Computed values

1. K3NpTi2O8 (P-3m1): r²SCAN+U formation energy -2.8 eV/atom
2. C15H17N3O3 (P-1, no. 2): r²SCAN+rVV10 formation energy -0.2 eV/atom
3. Ca2NiCuAs2 (P-6m2): DFT-r2SCAN formation energy -0.9 eV/atom
4. Ta4GeB2As (P-6m2): DFT-r2SCAN formation energy -0.6 eV/atom